Mg₃ZnO₄ in Cmmm, #65 | PBEsol | energy relative to the C2/m ordering with 42% unlike pairs 0.784 meV/atom
Sc₃InN₄ in Cmmm, #65 | r2SCAN | energy relative to the C2/m ordering with 42% unlike pairs 2.449 meV/atom